Calculated properties

r²SCAN+rVV10 run on Y-doped antipolar orthorhombic Pbca HfO2 with 12.5% Y on the cation sites and 3.12% charge-compensating O vacancies on the O sites, εxx = εyy = -2% referred to the polar phase's (111) plane, this phase's own lowest-energy orientation, one SQS realization, Hf28Y4O62 finished: Bader charge of Y (average) = 2.25 e, Bader charge of Hf (average) = 2.72 e, Bader charge of O (average) = -1.37 e
PW6B95-D3(BJ)//ωB97X-D3(BJ) run on gas-phase ligand exchange Ni(acac)2 + SiH3N(CH3)2 → Ni(N(CH3)2)(acac) + SiH3OC(CH3)(CHC(CH3)(O)), acac: acetylacetonate (remark: not checked against measurements; a ground state's spin is unsure) finished: reaction enthalpy ΔHr (298 K) = 112.5 kJ mol⁻¹
HISS run on c-BN, iron substituting for boron (Fe_B), M_tot = 0 μ_B at q = +1, M_tot = 1 μ_B at q = 0, metastable state at q = 0 (remark: a lower electronic state was found; such values missed their lab check) finished: reorganisation energy λ for q = +1, starting at the q = 0 equilibrium geometry = 0.64 eV, Huang–Rhys factor in charge state +1, starting from the geometry of charge state 0 = 7.6, effective mode energy in charge state +1, one-dimensional +1/0 configuration coordinate = 72 meV, reorganisation energy λ for q = 0, starting at the q = +1 equilibrium geometry = 0.66 eV, Huang–Rhys factor in charge state 0, starting from the geometry of charge state +1 = 7.7, effective mode energy in charge state 0, one-dimensional +1/0 configuration coordinate = 75 meV
r²SCAN on r²SCAN+rVV10 geometries run on amorphous Zr2Al2O7, reaction Al-O + HCl → Al-Cl + H-O of one molecule with one Al-O bond, mean over 3 typical bonds (remark: the same calculation in r2SCAN+rVV10 missed its lab check on reaction energies; a learned potential made the glass; the search is unsure in glasses with a metal; many such bonds gave no path; at some sites the attacked bond doesn't fully break; at some sites it includes a lasting rearrangement of the glass) finished: reaction energy ΔE referenced to the isolated molecule and the bare glass, negative if favorable = 2.15 eV
rev-vdW-DF2 run on Pt(CH3)2(CO)2 adsorbed on Pt(111) (remark: this method missed its lab check on binding energies) finished: harmonic Gibbs free energy of adsorption at 10 Pa and 200 °C = -1.31 eV, harmonic Gibbs free energy of adsorption at 10 Pa and 300 °C = -1.02 eV, harmonic Gibbs free energy of adsorption at 10 Pa and 400 °C = -0.73 eV
rev-vdW-DF2 run on hydroxylated α-cristobalite SiO2(101) (single silanols, 4.9 OH/nm²), band of the C-H stretch of CH bonded to two C and O (2 modes per cell) at the reacting site after the step O-SiMe3* + [AlMe2(OiPr)]2 → O-Al2Me3(OiPr)2* + SiMe4 (earlier: SiMe3(NMe2) binds at O-H and loses NMe2 as HNMe2), A_cell = 1.6 nm² (remark: such values missed their lab check in r2SCAN+rVV10; the product may have lower forms) finished: intensity-weighted ⟨ν̃_harm⟩ = 2939 cm⁻¹
rev-vdW-DF2//r²SCAN+rVV10 run on CrF3(01-12) at its fivefold site, reaction CrCl* + 2 F* → Cr vacancy + CrF2Cl(g) at a top Cr atom (originally bonded to 5 F), A = 1.27 nm² per surface cell (remark: not checked against measurements; a state may be metastable; includes a rearrangement of the surface; its electronic state is in doubt) finished: etch product desorption energy = 4.81 eV
r2SCAN meta-GGA run on dangling bond of Si3≡Si• type near the Si(001)/Al2O3 interface, 0.9 Å into the Si from interface 1, the upper (001) face of Si against Al2O3, total charge +1, reaction: Si-H → bare Si + H in a nearby bond (remark: one path at one site in one model; the same calculation in HSE06 missed its lab check) finished: saddle-point energy vs. neutral passivated site plus a hole at EV of Si = 1.93 eV
r2SCAN meta-GGA run on amorphous In-Ga-Zn-O (In:Ga:Zn = 1:3:2), In atom (bonded to 4 O; to 5 O without the defect; 2.30 Å from the defect) at an O vacancy (charge +2; the missing O was bonded to 2 In, 1 Ga and 1 Zn; nearest metals Zn at 2.2 Å, In at 2.3 Å, In at 2.3 Å, Ga at 2.9 Å and Ga at 3.2 Å) (remark: such values missed their lab check, which had only other elements; a learned potential made the glass; the sign means little, as η is near 1) finished: ¹¹⁵In C_Q = 262 MHz, ηQ = 0.95
rev-vdW-DF2 run on breakup of surface-bound CCHC into adsorbed CHC and a C adatom on the (211) face of iridium already carrying 5.5 oxygen atoms per square nanometer, lateral cell area: 1.09 nm² (remark: not checked against measurements) finished: energy change of the surface reaction, each species adsorbed on its own = -0.51 eV
r2SCAN meta-GGA run on low-density a-InGaZnO4 model with ρ = 5.53 g·cm⁻³, O atom (bonded to 1 Ga and 2 Zn; 3.45 Å from the defect) at an O vacancy (charge +2; the missing O was bonded to 1 In, 1 Ga and 2 Zn; nearest metals Zn at 1.5 Å, Ga at 2.3 Å, In at 2.4 Å, Ga at 3.2 Å and Zn at 3.3 Å) (remark: not checked against measurements; a learned potential made the glass; without the cell's charged background, about 0.2 eV higher per unit of positive charge; with the core hole its sign may differ) finished: initial-state O 1s core-level binding energy shift relative to the O average in the defect-free film = -0.27 eV, initial-state O 1s core-level binding energy shift relative to the same atom in the defect-free structure = 0.29 eV
r2SCAN meta-GGA run on ZnTe (F-43m) with Na on 6.25% of the Zn sites (1.1×10²¹ cm⁻³), periodic array of neutral dopants, at the undoped r2SCAN+rVV10 lattice, no spin-orbit coupling (remark: the same calculation in HSE06 missed its lab check) finished: increase in the optical absorption threshold energy = 0.458 eV, hole effective mass from the plasma frequency = 0.637 mₑ, unscreened plasma frequency = 1.55 eV
PBEsol ΔSCF on r²SCAN+rVV10 geometries run on Mo(110) surface with a 1/2 ML (2×1) oxygen overlayer in threefold sites, N atom (in C8H21N2Si; bonded to H, C and Si) of reacted SiH2(NHtBu)2 (split into C8H21N2Si (on O) and H (on Mo)), adsorbate coverage of 0.55 per nm² (remark: its lab check passed, but had no case like this; other products may be lower) finished: EB(N 1s) (EF = 0, calibrated to one experimental line) = 398.57 eV
rev-vdW-DF2 run on AlH[N(CH3)2]2 adsorbed on Al-terminated NiAl(100) (remark: this method missed its lab check on binding energies) finished: harmonic Gibbs free energy of adsorption at 10 Pa and 200 °C = -1.87 eV, harmonic Gibbs free energy of adsorption at 10 Pa and 300 °C = -1.55 eV, harmonic Gibbs free energy of adsorption at 10 Pa and 400 °C = -1.23 eV
r²SCAN ΔSCF on r²SCAN+rVV10 geometries run on Ru(0001)-(1×1)-H with H in all fcc hollows, C atom (in a molecule with no bond to the surface; bonded to H and 2 C; one of 5 alike) of intact adsorbed PhSH, adsorbate coverage of 0.99 per nm² (remark: not checked against measurements) finished: initial-state part of the C 1s shift (relative to C bonded to H and 2 C in gaseous PhSH, a mean over 5 such atoms, after adding the adsorbate-free surface's work function) = 0.63 eV
HSE06 hybrid DFT run on O on N's site with added H near the interface of pseudomorphic Al0.25Ga0.75N on GaN(0001), 4.2 Å deep in GaN, interface 1, Ga-face (0001) GaN/Al0.25Ga0.75N (remark: one site in one model; a metastable level; the passivant doesn't stay bonded at the defect; this method missed its lab check) finished: defect transition level (+1/0) above EV of GaN = 1.35 eV
LAK on r²SCAN geometries run on Ga2O3 in the amorphous phase, O atom (bonded to 3 Ga at 1.87 to 1.94 Å), pristine, quenched model 6 (remark: such values missed their lab check; a learned potential made the glass) finished: C_Q (e²qQ/h) of ¹⁷O = 6.01 MHz
RPBE//r²SCAN+rVV10 run on NH2/NH-terminated β-Si3N4(0001) (6.0 and 6.0 nm⁻², respectively), reaction Al-N-H* + Ti(NMe2)4 → Al-N-Ti(NMe2)3* + HNMe2 (next cycle's ligand exchange; following N-H* + AlMe3 → N-AlMe2* + CH4 and then N-AlMe2* + NH3 → N-AlMe(NH2)* + CH4 and then N-AlMe(NH2)* + NH3 → N-Al(NH2)2* + CH4; the grafted Al is bonded to one N and two NH2 of the surface), lateral cell size 1.50 nm² (remark: r2SCAN+rVV10 missed its lab check on barriers) finished: reaction barrier with respect to the adsorbed initial state = 0.90 eV, relative energy of the TS (separated reactants = 0) = 1.87 eV, transition-state energy relative to the adsorbed products = 0.85 eV, effective barrier with desorption included (largest climb from any state to a later one along the reaction path) = 1.87 eV
r²SCAN ΔSCF on r²SCAN+rVV10 geometries run on clean (100) facet of the cubic polymorph of TaN (distorted structure), surface Ta atom (bonded to 5 N, and to C of the adsorbate; 0.4 Å below the adsorbate-free surface's top heavy atom; one of 2 alike) beside intact adsorbed W(CO)6, adsorbate coverage of 0.65 per nm² (remark: its lab check passed, but had no case like this; the thin slab distorts; the surface is metastable, as it has a lower form; a lower magnetic state wasn't used; the slab is probably too thin, so it may be 0.4 eV off; its calibration, in a metal, may not carry over) finished: EB(Ta 4f7/2) (EF = 0, calibrated to one experimental line) = 23.53 eV
G0W0@ωB97X-D3(BJ)//ωB97X-D3(BJ) run on gaseous AsMe2(NCO), name: (isocyanato)dimethylarsine finished: electron binding energy of occupied level 7, numbered downward from the highest with degenerate levels taken together = 15.1 eV, electron binding energy of occupied level 8, numbered downward from the highest with degenerate levels taken together = 15.6 eV, electron binding energy of occupied level 9, numbered downward from the highest with degenerate levels taken together = 15.8 eV, electron binding energy of occupied level 10, numbered downward from the highest with degenerate levels taken together = 17.1 eV, electron binding energy of occupied level 11, numbered downward from the highest with degenerate levels taken together = 19.8 eV
optB88-vdW//rev-vdW-DF2 run on Al(CH3)3 adsorbed on Rh(111) precovered with 1.3 hfac per nm², 1.57 nm² cell, hfac: hexafluoroacetylacetonate (remark: the same calculation in rev-vdW-DF2 missed its lab check on clean surfaces; an adsorbed state may be short-lived; the clean surface's cell may differ in width) finished: shift in adsorption energy vs. the clean surface (positive if weaker) = -0.22 eV
HISS run on cubic In2O3, magnesium-vacancy pair (Mg_In–V_In), In sites: CN = 6 to O, d_avg = 2.18 Å, and CN = 6 to O, d_avg = 2.19 Å, M = 4 μB (q = +2), 3 μB (q = +1) (remark: the same atoms are lower as another defect; from an extrapolated curve; such barriers missed their lab check, and real ones can be far lower) finished: classical barrier for electron capture at charge state +2 (configuration-coordinate diagram) = 0.36 eV
PBEsol on r²SCAN+rVV10 geometries run on short-circuited W(110)/Hf0.5Zr0.5O2(001)/W(110) capacitor with a polar Pca2_1 film, 8 cation planes thick, ordered alloy, bcc W strained to the oxide's in-plane lattice, abrupt single-domain model, P relative to fluorite (cubic), top W electrode with its interface plane replaced by Ru, P away from the top interface (remark: not checked against measurements) finished: Ez in the film (+z along the out-of-plane polarization) = 0.4 MV/cm
binary-encounter-Bethe (BEB) theory on G0W0 levels//ωB97X-D3(BJ) run on gaseous TiCpMe, name: (cyclopentadienyl)(methyl)titanium (remark: not checked against measurements) finished: total electron ionization cross section at 50 eV = 19.4 Å², total electron ionization cross section at 70 eV = 20.2 Å², total electron ionization cross section at 100 eV = 19.5 Å², total electron ionization cross section at 200 eV = 15.3 Å², total electron ionization cross section at 500 eV = 8.96 Å², total electron ionization cross section at 1000 eV = 5.43 Å²